First-principles data

a free-standing (001) film of 6 cation layers cut from monoclinic (P21/c) Hf0.5Zr0.5O2 (Hf and Zr in alternate planes, 2×1 cell, bare, doped with 2 Ga for Hf and 1 O vacancy per 53 Å² cell, dopants in the middle layers) was studied in r2SCAN+rVV10 (remark: not checked against measurements; the doped film is only metastable; its sign can depend on which middle layer the dopants took), where its change with doping in E_vac(high) − E_vac(low), with high and low denoting the faces as ranked before doping equals -0.24 eV.
Within LDA on r2SCAN+rVV10 geometries, a free-standing (111) film of 6 cation layers cut from polar orthorhombic (Pca21) Hf0.5Zr0.5O2 (polar axis c, Hf and Zr in alternate planes, with 1 × (OH⁻ added on the positive face and H⁺ added on the negative face), doped with 1 La for Hf and 1 interstitial H per 45 Å² cell, dopants in the outermost cation layer at the polarization's positive face) (remark: not checked against measurements; sensitive to the arrangement of H) is found to have a doping-induced shift of the vacuum level at the positive polar face relative to that at the negative polar face of -0.72 eV.